Calculations on the aqueous conversion of [Pb(C4H5O6)(H2O)4]⁺ (roughly square pyramidal, singlet, ligand bound by 1 carboxyl O, protonated at alcohol O ×2 and carboxyl O) to [Pb(C4H5O6)(H2O)3]⁺ (seesaw, singlet, ligand bound by 1 carboxyl O, protonated at alcohol O ×2 and carboxyl O) (balanced by liquid water; ligand, in any protonation state: L-tartrate) with ωB97M-V/SMD//B3LYP-D4 with no outer waters (remark: not checked against measurements) yield a standard Gibbs energy change (ΔG°, 25 °C) of 2.0 kJ/mol.

With r²SCAN, we obtain for an O atom (bonded to 2 In and 2 Zn; 3.16 Å from the defect) at an O vacancy holding two H (charge +2; as one H on metal and a hydroxyl; the missing O was bonded to 4 In; nearest metals In at 1.9 Å, In at 2.0 Å, In at 2.4 Å, In at 2.6 Å and In at 3.3 Å) in amorphous In-Zn mixed oxide with a molar In-to-Zn ratio of 2:1 (remark: not checked against measurements; a learned potential made the glass; includes a lasting rearrangement of the glass; without the cell's charged background, about 0.2 eV higher per unit of positive charge; with the core hole its sign may differ) an O 1s binding energy shift without final-state effects, relative to the O average in the defect-free film of -0.08 eV and an O 1s binding energy shift in the initial-state approximation, relative to the same atom without the defect of 0.28 eV.

With r²SCAN, we obtain for wz-ZnS with a cation-site Cd concentration of 50% (zero external stress, single Zn24Cd24S48 SQS cell, concerted ferroelectric switching via layered hexagonal geometry) (remark: not checked against measurements) a barrier height for polarization switching of 261.5 meV per formula unit, an E_reversed − E_initial (dopants fixed in place) of 0.3 meV per formula unit and a P_s = ΔP/2 along the c axis of 57.6 μC/cm2.

Calculations on gaseous ZrH (name: zirconium monohydride) with binary-encounter-Bethe (BEB) theory on G0W0 levels//ωB97X-D3(BJ) (remark: not checked against measurements; a ground state's spin is unsure) yield a total cross section for ionization by electron impact at 8 eV of 0.819 Å², a total cross section for ionization by electron impact at 10 eV of 2.06 Å², a total cross section for ionization by electron impact at 12 eV of 3.40 Å², a total cross section for ionization by electron impact at 15 eV of 4.95 Å², a total cross section for ionization by electron impact at 20 eV of 6.56 Å² and a total cross section for ionization by electron impact at 30 eV of 7.87 Å².

With PBEsol ΔSCF on r2SCAN+rVV10 geometries, we obtain for a Sb atom (in C6H18BiClSbSi2; bonded to 2 Si and Bi) of the adsorbed product of the step O-BiCl2* + Sb(SiMe3)3 → O-BiCl(Sb(SiMe3)2)* + SiMe3Cl (earlier: BiCl3 binds at O-H and loses Cl as HCl) on α-cristobalite SiO2(101) surface with 4.9 single silanol groups per nm² (at a coverage of 0.61/nm²) (remark: not checked against measurements; the product may have lower forms; less sure, as electrons probably drifted into a level that the hole pulls down) a core-level Sb 3d5/2 binding-energy shift (relative to Sb bonded to 3 Si in gaseous Sb(SiMe3)3) of 0.18 eV.

Calculations on the reaction Ru(acac)(CO)* → Ru(acac)* + CO* on Al/Ru-terminated RuAl(110) (acac: acetylacetonate) with harmonic transition-state theory on optB88-vdW//rev-vdW-DF2 (remark: the same calculation in rev-vdW-DF2 missed its lab check on barriers) yield a log10 of the forward rate constant in s⁻¹ at 200 °C of 8.0, a log10 of the forward rate constant in s⁻¹ at 300 °C of 9.0, a log10 of the forward rate constant in s⁻¹ at 400 °C of 9.7 and a log₁₀(k_−1/s⁻¹), reverse step, per site with θ = 1 for each reacting adsorbate, T = 300 °C of 6.8.

With RPBE//r2SCAN+rVV10, we obtain for the reaction Ga(CH3)3(g) + H* → Ga(CH3)2* + CH4(g) (exchange with a surface group; the molecule's C atom bonds to the surface group's H atom, and the rest of the molecule stays on the surface) at a surface In atom on H/InN(0001) (H adatoms at 0.75 per surface atom, 1.30 nm² cell) (remark: not checked against measurements; the barrier may be largely the molecule's release from another site) an E_a (relative to the adsorbed state) of 1.22 eV, a transition state energy with respect to the isolated reactants of 1.22 eV and a reverse activation energy from the adsorbed products of 2.04 eV.

With LDA, we obtain for Pca2₁ Hf0.5Zr0.5O2 with 6.25% Er on cation sites, compensated by vacancies on 1.56% of O sites (ε = -2% (biaxial), (111) film, Hf15Zr15Er2O63 SQS supercell, uniform P reversal, spacer and polar layers trading places) (remark: the same calculation in r2SCAN+rVV10 missed its lab check; real films switch at far lower fields) an intrinsic switching field from the maximum slope of the energy path, forward of 8.2 MV/cm and an intrinsic E_c from the steepest slope of the path (backward) of 6.4 MV/cm.

With r2SCAN molecular dynamics, we obtain for the recoil ejection of Hf from the surface of hydroxylated monoclinic HfO2(-111), with 2.3 terminal OH and 2.3 bridging OH per nm², then modified (OH replaced by Br: 0.8 per nm²) (kick along the outward normal to the Hf atom, which has 6 Hf-O and 1 Hf-Br bonds to the surface and lies 2.12 Å below the highest atom, 1.31 nm² cell at 0 K, one trajectory after a recoil of 22.12 eV, the departing fragment being the kicked atoms with any ligands that hung on them, less any that have broken away) a maximum decelerating force on the outgoing fragment of 8.27 eV/Å and a rise of the departing fragment at the peak restoring force of 2.21 angstrom.

Calculations on the reaction chd* → cyclo[CH2CHCHCHCHCH]* + H* on Ir(111) precovered with 3.1 acac per nm² (1.61 nm² cell, acac: acetylacetonate, chd: 1,3-cyclohexadiene) with harmonic transition-state theory on RPBE//rev-vdW-DF2 (remark: the layer has a lower arrangement that the search missed; the layer rearranges into a higher form than its reference, and a lower one may exist; the search may have missed a lower arrangement of the layer; may be too fast, as any rise to the separated fragments isn't counted; the reactant is unbound in this method, so this means little) yield a log10 of the forward rate constant in s⁻¹ at 200 °C of -18.7, a log10 of the forward rate constant in s⁻¹ at 300 °C of -13.8 and a log10 of the forward rate constant in s⁻¹ at 400 °C of -10.3.

Calculations on cleavage along a (111) plane doped with W at Rh sites in cubic Rh in #225 (tungsten sheet concentration 4.0/nm², equivalent to 1 in every 4 primitive planar cells, neutral supercell, split at an interlayer distance of 2.19 Å) with r²SCAN (remark: not checked against measurements; r2SCAN probably overstates the clean faces' magnetism) yield a rigid ΔW_sep per W atom (doped minus pure crystal) of 0.77 eV, a theoretical cohesive strength for rigid-block separation of 37.5 GPa and a change in peak cohesive stress (σ_max − σ_max,pure)/σ_max,pure of 8.6 %.

Calculations on an N atom (bonded to 2 H and C, and to Cu of the surface) of intact adsorbed tBuNH2 on clean (111) surface of copper (at a coverage of 1.14/nm²) with RPBE ΔSCF on r2SCAN+rVV10 geometries (remark: not checked against measurements) yield a core-level N 1s binding-energy shift (relative to N bonded to 2 H and C in gaseous tBuNH2, after adding the adsorbate-free surface's work function) of -0.34 eV.

With rev-vdW-DF2, we obtain for S substituting for one Si atom at a depth of 2.1 Å in Sc-terminated ScSi(010) (unit-cell axes c < a < b) (remark: this method missed its lab check on pure metals; run without spin, though it may be magnetic) an E_sub (S from H2S(g) − H2(g), Si to Si(s)) of -0.99 eV.

With PBEsol on HSE06 geometries, we obtain for the niobium-strontium pair (NbZr–SrZr) in baddeleyite (ZrO2) (charge 0, spin 1/2, about C1 symmetry, nucleus: Sr with 7 O at 2.34 to 2.47 Å, part of the defect, 2.38 Å from the atom with the most spin) (remark: this charge is never the stable one; the sign means little, as η is near 1) an electric quadrupole coupling constant of strontium-87 of -61.5 MHz.

Calculations on Si–O bond cleavage in Si(OH)F2-OSiH3 (a cluster model of SiO2) by H3PO4 in aqueous solution (2 additional explicit water molecules, 1 M etchant, associative mechanism) with ωB97M-V/C-PCM//B3LYP-D4 (remark: this method missed its lab check) yield a ΔG‡ at 25 °C (maximum rise in G from the reactants or any prior minimum) of 48.2 kJ/mol and a log10 of the per-bond transition state theory rate in s⁻¹ at 25 °C in 1 M etchant of 4.3.

With PW6B95-D3(BJ)//ωB97X-D3(BJ), we obtain for the product complex of the gas-phase reaction Al(CH3CH(CH3)O)(CH3)2 + SiF(OSiH3)3 → Al(CH3CH(CH3)O)(CH3)F + Si(CH3)(OSiH3)3 (singlet; second reactant: a molecular model of a fluoride; surface modeled: silica) (remark: not checked against measurements) a 298 K enthalpy referenced to the isolated reactants of -161.6 kJ/mol.